r2SCAN predicts that Sc3HfGeSi7 (#25) has an interband ε2 (3 eV) of 18 and an interband ε2 (5 eV) of 13.

r2SCAN gives CrNiRh2 (#139) an interband ε2 (0.5 eV) of 154, an interband ε2 (0.75 eV) of 94, an interband ε2 (1 eV) of 65, an interband ε2 (1.25 eV) of 46, an interband ε2 (1.5 eV) of 36 and an interband ε2 (2 eV) of 24.

r2SCAN predicts that Li8Hg3 (#166) has an interband ε2 (0.5 eV) of 97, an interband ε2 (0.75 eV) of 43, an interband ε2 (1 eV) of 24, an interband ε2 (1.25 eV) of 14, an interband ε2 (1.5 eV) of 6.9 and an interband ε2 (2 eV) of 2.8.

r2SCAN predicts that LaNi3Rh2 (Cmmm) has an interband ε2 (0.5 eV) of 85, an interband ε2 (0.75 eV) of 61, an interband ε2 (1 eV) of 53, an interband ε2 (1.25 eV) of 44, an interband ε2 (1.5 eV) of 36 and an interband ε2 (2 eV) of 25.

r2SCAN predicts that Ag5SbSe5 (#12) has an interband ε2 (0.5 eV) of 38, an interband ε2 (0.75 eV) of 23, an interband ε2 (1 eV) of 11, an interband ε2 (1.25 eV) of 7.6, an interband ε2 (1.5 eV) of 9.2 and an interband ε2 (2 eV) of 9.5.

r2SCAN predicts that BaMg2 (#227) has an interband ε2 (0.5 eV) of 70, an interband ε2 (0.75 eV) of 70, an interband ε2 (1 eV) of 33, an interband ε2 (1.25 eV) of 17, an interband ε2 (1.5 eV) of 20 and an interband ε2 (2 eV) of 8.2.

r2SCAN predicts that Sc3Ru2PdIn3 (P-62m) has an interband ε2 (3 eV) of 15 and an interband ε2 (5 eV) of 6.9.

r2SCAN gives Sc2HfSe4 (C2/m) an interband ε2 (0.5 eV) of 16, an interband ε2 (0.75 eV) of 23, an interband ε2 (1 eV) of 23, an interband ε2 (1.25 eV) of 15, an interband ε2 (1.5 eV) of 8.2 and an interband ε2 (2 eV) of 3.6.

r2SCAN gives LaPdCuGa (#160) an interband ε2 (3 eV) of 9.6 and an interband ε2 (5 eV) of 7.0.

r2SCAN gives SmFe2Ge2 (I4/mmm) an interband ε2 (0.5 eV) of 30, an interband ε2 (0.75 eV) of 27, an interband ε2 (1 eV) of 27, an interband ε2 (1.25 eV) of 26, an interband ε2 (1.5 eV) of 23 and an interband ε2 (2 eV) of 14.

r2SCAN gives Cu3Au12Al (P4/mmm) an interband ε2 (3 eV) of 9.6 and an interband ε2 (5 eV) of 4.9.

r2SCAN gives MgRh2Ir (#44) an interband ε2 (3 eV) of 15 and an interband ε2 (5 eV) of 5.6.